DFT results

Crystal, Space group, Theory, Result
InAlPSb, P-4m2, PET-OMAD-S (machine-learned potential), G_Hill 26.99 GPa; isotropic Young's modulus in the Voigt–Reuss–Hill (VRH) scheme 70.02 GPa; c11 101.6 GPa; c12 25.44 GPa; c13 44.92 GPa; c33 83.47 GPa
HfTiSi, I4/mmm, PET-OMat-S (machine-learned potential), G_Hill 70.37 GPa; isotropic Young's modulus in the Voigt–Reuss–Hill (VRH) scheme 179.6 GPa; c11 184.7 GPa; c12 120.5 GPa; c13 82.81 GPa; c33 263.4 GPa
Ba2SrS3, Immm, MACE-MPA-0 (machine-learned potential), "G_Hill 27.19 GPa; isotropic Young's modulus in the Voigt–Reuss–Hill (VRH) scheme 67.62 GPa; VRH Poisson's ratio 0.243; speed of sound (longitudinal, polycrystalline) 4.489 km/s; transverse sound velocity vt of the polycrystalline aggregate 2.615 km/s; Debye temperature ΘD from the average sound velocity 272.3 K"
YScCu2, P4/mmm, PET-MAD-S 1.6 (machine-learned potential), G_Hill 35.68 GPa; isotropic Young's modulus in the Voigt–Reuss–Hill (VRH) scheme 92.63 GPa; c11 122.3 GPa; c12 55.04 GPa; c13 51.15 GPa; c33 128.6 GPa
Na4Se3S, P3m1, PET-OMat-S (machine-learned potential), "G_Hill 11.56 GPa; isotropic Young's modulus in the Voigt–Reuss–Hill (VRH) scheme 29.72 GPa; ω_max(Γ) of the simulation cell 333.7 cm^-1; ΔH_mix relative to NaSe (P63/mmc) and NaS (P63/mmc) 7.287 meV per atom; VRH Poisson's ratio 0.285; speed of sound (longitudinal, polycrystalline) 3.597 km/s"
Sc2Zr2Cu, I4/mmm, MACE-MPA-0 (machine-learned potential), G_Hill 35.26 GPa; isotropic Young's modulus in the Voigt–Reuss–Hill (VRH) scheme 90.04 GPa; c11 125.9 GPa; c12 30.26 GPa; c13 50.53 GPa; c33 91.98 GPa
In4NAs2Bi, P3m1, PET-MAD-S 1.6 (machine-learned potential), G_Hill 18.48 GPa; isotropic Young's modulus in the Voigt–Reuss–Hill (VRH) scheme 49.92 GPa; c11 76.29 GPa; c12 45.88 GPa; c13 38.83 GPa; c33 104.5 GPa
Hf2Nb2CN3, Pmmm, PET-MAD-S 1.6 (machine-learned potential), "G_Hill 121.2 GPa; isotropic Young's modulus in the Voigt–Reuss–Hill (VRH) scheme 310.9 GPa; VRH Poisson's ratio 0.282; speed of sound (longitudinal, polycrystalline) 6.069 km/s; transverse sound velocity vt of the polycrystalline aggregate 3.344 km/s; Debye temperature ΘD from the average sound velocity 492.6 K"
Y2PdTe, R-3m, SevenNet-0 (machine-learned potential), G_Hill 22.69 GPa; isotropic Young's modulus in the Voigt–Reuss–Hill (VRH) scheme 61.10 GPa; c11 90.30 GPa; c12 45.84 GPa; c13 56.63 GPa; c33 101.8 GPa
PbAs2Te4, R-3m, rVV10, G_Hill 24.87 GPa; isotropic Young's modulus in the Voigt–Reuss–Hill (VRH) scheme 61.92 GPa; c11 81.36 GPa; c12 20.04 GPa; c13 28.97 GPa
HfAuCuIn, F-43m, PET-OMat-S (machine-learned potential), G_Hill 30.44 GPa; isotropic Young's modulus in the Voigt–Reuss–Hill (VRH) scheme 84.34 GPa; c11 140.1 GPa; c12 113.8 GPa; c44 52.80 GPa; VRH Poisson's ratio 0.385
K2AgOBr, P4/mmm, GAM, G_Hill 14.19 GPa; isotropic Young's modulus in the Voigt–Reuss–Hill (VRH) scheme 36.01 GPa; c11 38.62 GPa; c12 12.06 GPa; c13 14.15 GPa